{"formula": "indium nickel antimonide InNiSb", "sg": "F4̄3m, cubic", "case": "(110) facet, thickness t = 4.4 Å", "xc": "r2SCAN", "remark": "doubtful", "electron work function [eV]": 4.4}
{"formula": "BaAg₂InSn intermetallic", "sg": "Imm2, orthorhombic", "case": "(100) facet, thickness t = 9.4 Å", "xc": "PBEsol", "electron work function [eV]": 3.2}